According to PET-OMat-S (machine-learned potential), AlNi₃Pt₄ [I4/mmm] has a ΔEf of -0.4 eV per atom.
According to PBEsol, Rb₂SCl₄IBr [I4mm] has a ΔEf of -1.0 eV per atom.
At the optPBE-vdW level, Hg3ZnSe3Te [R3m] shows a ΔEf of -0.2 eV per atom.
According to MACE-MPA-0 (machine-learned potential), Al5P3AsSb [R3m] has a ΔEf of -0.5 eV per atom.
At the HSE06 level, InCuSb [F-43m] shows a ΔEf of 0.0 eV per atom.
At the PET-MAD-S 1.6 (machine-learned potential) level, InGaAl₄N₃P₃ [Cm] shows a ΔEf of -0.7 eV per atom.
According to r2SCAN, Sr₄MnCuO₆ [C2/m] has a ΔEf of -2.5 eV per atom.
According to optB86b-vdW, Al₇NP₃As₃ [R3m] (remark: doubtful: it includes the strain energy of another functional's geometry) has a ΔEf of -0.5 eV per atom.